crystal	space group	system	functional	remark	result
one added water molecule (whole or as two hydroxyls) in amorphous In-Zn oxide (In:Zn = 1:5)	-	at a site beside a void where it rests at charge 0 as two hydroxyls, with O bonded to Zn at 1.97 Å, Zn at 2.07 Å, Zn at 2.10 Å, and O bonded to Zn at 1.94 Å, Zn at 2.01 Å, In at 2.21 Å, Fermi level at the conduction band minimum, against water vapour	HSE06 (relaxed in HSE06)	a learned potential made the glass; not checked against measurements, and a related check on crystals missed; without dispersion; one site in one model	charged-state formation energy (q = 0) -1.16 eV
gas-phase ion-pair dissociation e⁻ + SiOCl(OH) → SiO(OH)⁺ + Cl⁻ + e⁻	-	-	CCSD(T)//ωB97X-D3(BJ)	not checked against measurements	thermodynamic threshold energy at 0 K 10.05 eV
amorphous InGaZnO$_{4}$ surface with OH at an areal density of 6.9 nm⁻²	-	Zn atom (bonded to 2 Cl, and to 2 O of the surface) of intact adsorbed ZnCl2, 0.86 nm⁻² coverage	HSE06 ΔSCF on r2SCAN+rVV10 geometries	its lab check passed, but had no case like this; one small patch, and a learned potential made the glass; the surface is metastable, as it has a lower form; a bond of the surface opens	Zn 2p3/2 CLS relative to the substrate component 1.22 eV
gas-phase negative ion formation via e⁻ + OsOCl$_{3}$ → OsOCl$_{2}$⁻ + Cl	-	-	ωB97M-V//ωB97X-D3(BJ)	not checked against measurements	thermodynamic threshold energy at 0 K 0.05 eV
CH$_{3}$C(CH$_{2}$)OH + O → CH$_{3}$C(CH)OH + OH reaction with all species adsorbed on Ru(0001)	-	-	harmonic transition-state theory on optB88-vdW//rev-vdW-DF2	the same calculation in rev-vdW-DF2 missed its lab check on barriers	log10 of the forward rate constant in s⁻¹ at 200 °C, per site at unit coverages -0.6; log10 of the forward rate constant in s⁻¹ at 300 °C, per site at unit coverages 1.8; log10 of the forward rate constant in s⁻¹ at 400 °C, per site at unit coverages 3.6; log10 of the backward rate constant in site⁻¹ s⁻¹ at 300 °C and unit coverages 4.2
Rh(PF$_{3}$)$_{3}$/RhAl(110) with mixed Al/Rh termination	-	-	rev-vdW-DF2	-	q$_{Bader}$(ads) -0.93 e; Δφ on adsorption at 1.77 nm² per adsorbate 0.26 eV; highest adsorbate normal-mode frequency (harmonic approximation) 844 cm-1
two-atom system of uncharged Ca and Cs in free space	-	lowest-energy electronic solution found, head-on encounter, energy as E$_{CM}$	scalar-relativistic Hartree-Fock	not checked against measurements	internuclear separation at closest approach for E = 1000 eV 0.613 Å; internuclear separation at closest approach for E = 3000 eV 0.4214 Å
wurtzite aluminum nitride	-	As substituting for N, defect conc. 1E20/cm³, charge 0	HSE06 (partly with r2SCAN force constants) + T-matrix and Boltzmann transport	the same calculation in r2SCAN missed its lab check	in-plane (⊥ c) lattice thermal conductivity at 300 K 133 W/(m K); c-axis lattice thermal conductivity κ$_{L}$ at 300 K 133 W/(m K)
[TiO(OH)$_{4}$]2- + C$_{3}$H$_{4}$O$_{4}$ = [TiO(C$_{3}$H$_{2}$O$_{4}$)(OH)$_{2}$]2- + 2 H$_{2}$O (aqueous)	-	ligand, in any protonation state: malonate	DLPNO-CCSD(T)/CBS//B3LYP-D4 plus ωB97M-V/SMD solvation with no outer waters	not checked against measurements, and ωB97M-V/SMD's mean absolute error on binding constants is 8.1 log units	logarithm of the equilibrium constant (log_10 K) at 25 °C 21.1
silicon-I	-	H interstitial defect, in the energetically most favorable arrangement on its migration route	HSE	the same calculation in r2SCAN missed its lab check	P$_{min}$ (q = -1, E$_{F}$ at VBM), lowest principal value of the elastic dipole tensor P$_{ij}$ (P > 0 for expansion) -1.3 eV; intermediate principal value of the force dipole tensor (elastic dipole, positive for dilation of the crystal) in the -1 charge state, E$_{F}$ at the valence band top 0.8 eV; most positive principal value of the elastic dipole tensor for charge state -1, Fermi level pinned at the VBM (positive for an expansive defect) 0.8 eV
H_i in the interfacial region of HfO$_{2}$ on Si(001)	-	0.9 Å into the Si from interface 1, the upper (001) face of Si against HfO2, bonded to 1 O at charge +1, bonded to 1 Si at charge -1	r²SCAN	one site in one model; one charge is only metastable; its depth differs with its charge; the same calculation in HSE06 missed its lab check	defect level (+1/0) above E$_{V}$ of silicon 1.19 eV
the Al vacancy on Al-terminated D023 Al3Zr(110)	-	ideal cut, lowest-energy termination	RPBE	not checked against measurements	effective formation energy at 300 °C relative to the stoichiometric bulk crystal 0.61 eV
wurtzite Zn0.67Mg0.33O with Y on 4.17% of the cation sites and compensating vacancies on 2.08% of the cation sites	-	stress-free, one quasi-random Zn29Mg16Y2O48 cell	r2SCAN+rVV10	-	Zn effective coordination number 4.0; d$_{mean}$(Zn), bond length 1.972 Å; Mg effective coordination number 4.0; d$_{mean}$(Mg), bond length 1.969 Å; Y effective coordination number 4.3; d$_{mean}$(Y), bond length 2.172 Å
gaseous NbF4Cl	-	-	PBE0-D3(BJ)	-	dipole moment of the molecule, μ 0.84 D; HOMO level -10.54 eV; calculated energy difference between the LUMO and the HOMO 6.91 eV; E$_{ZPE}$ 27.4 kJ mol⁻¹; standard-state entropy at 298 K 364 J/(mol K); ω of the strongest IR band (harmonic) 700 cm-1
In4AsP3	P-43m	interstitial C, an ordered alloy	HSE	a lower state may be missing; this method missed its lab check	(+1/0) thermodynamic transition level above the valence band edge 0.54 eV; donor ionization energy (+1/0) 0.60 eV
hydroxylated monoclinic HfO$_{2}$(001) surface (7.6 bridging OH/nm²)	-	surface Hf atom (bonded to 6 O, and to N of the adsorbate; 0.9 Å below the adsorbate-free surface's top heavy atom) beside the adsorbed product of the step O-H* + Hf(NEtMe)4 → O-Hf(NEtMe)3* + HNEtMe, 0.95 nm⁻² coverage	r2SCAN on r2SCAN+rVV10 geometries	the product may have lower forms	ground-state QTAIM charge of Hf 2.64 e; Bader charge of Hf with the core hole (hole charge included) 2.75 e
amorphous phase of In-Ga-Zn-O with 3:1:2 cation stoichiometry	-	Zn atom (neighbours O at 1.94, 1.96 and 2.00 Å; H at 1.68 Å; nearest metal Zn at 3.06 Å; 1.68 Å from the defect) at an O vacancy holding one H (charge +1; as H on metal; the missing O was bonded to 3 In and 1 Zn; nearest metals Zn at 1.7 Å, In at 2.2 Å, In at 2.5 Å, In at 2.6 Å and In at 3.4 Å)	r²SCAN	such values missed their lab check; a learned potential made the glass; includes a lasting rearrangement of the glass	nuclear quadrupole coupling constant C_Q of ⁶⁷Zn 15.5 MHz; EFG asymmetry parameter η 0.79
pristine Mo(110)	-	surface Mo atom (bonded to 10 Mo, and to Br and Hf of the adsorbate; level with the adsorbate-free surface's top heavy atom; one of 4 alike) beside intact adsorbed HfBr4, 0.89 nm⁻² coverage	PBEsol ΔSCF on r2SCAN+rVV10 geometries	its lab check passed, but had no case like this; partly dissociated, with a bond stretched by over 18%	Mo 3d5/2 XPS peak position on a Fermi-referenced binding-energy scale calibrated with one measured line 227.64 eV; Mo 3d5/2 CLS relative to the substrate component -0.25 eV
amorphous In-Ga-Zn oxide (In:Ga:Zn = 1:1:2)	-	O atom (bonded to 1 In, 1 Ga and 1 Zn at 1.88 to 2.10 Å), defect-free, quenched sample 1	HSE06 on r2SCAN geometries	such values missed their lab check; a learned potential made the glass	¹⁷O quadrupolar coupling constant C_Q 3.21 MHz
surface decomposition of AlH$_{2}$* to AlH* + H* on the Al termination of θ-CuAl$_{2}$(001)	-	-	harmonic transition-state theory on rev-vdW-DF2	this method missed its lab check on barriers; the saddle is mainly another motion than the bond's breaking	log10 of the forward rate constant in s⁻¹ at 200 °C 8.8; log10 of the forward rate constant in s⁻¹ at 300 °C 9.6; log10 of the forward rate constant in s⁻¹ at 400 °C 10.1; log10 of the backward rate constant in site⁻¹ s⁻¹ at 300 °C and unit coverages 10.6
5-layer stack of GaSe in AbbA BccB AbbA BccB AbbA stacking	-	bottom-up stacking notation, uppercase anions	r2SCAN+rVV10	not checked against measurements	VBM energy at 0.04 of the way from Γ to K, with the vacuum level above the slab set to zero -5.427 eV; wavefunction weight on layer 1 from the bottom at the valence band edge E$_{v}$ 9 %; wavefunction weight on layer 2 from the bottom at the valence band edge E$_{v}$ 25 %; wavefunction weight on layer 3 from the bottom at the valence band edge E$_{v}$ 33 %; wavefunction weight on layer 4 from the bottom at the valence band edge E$_{v}$ 25 %; wavefunction weight on layer 5 from the bottom at the valence band edge E$_{v}$ 9 %
[MoF$_{3}$(OH)(H$_{2}$O)$_{2}$](aq)	-	oct., spin mult. 3	B3LYP-D4/C-PCM with 12 explicit outer waters	-	average Mo–F bond length 1.976 Å; mean Mo–OH bond distance 1.879 Å; mean Mo–O(water) bond distance 2.165 Å; number of H-bonds donated to outer-shell waters 5; no. of H-bonds accepted from outer H₂O 4
F-terminated α-Al$_{2}$O$_{3}$(0001) (15.3 F/nm²)	-	reaction AlI3* → Al vacancy + AlI3(g) at a top Al atom (originally bonded to 3 O and 3 F), 1.37 nm² slab cell	rev-vdW-DF2//r2SCAN+rVV10	not checked against measurements	energy change on desorption of the etch product 0.69 eV
PdBi	P21/c	r2SCAN structure, axes a < c < b	r2SCAN + spin-orbit coupling	-	ρλ (constant λ, from direction-averaged σ) 16.7 ×10⁻¹⁶ Ω m²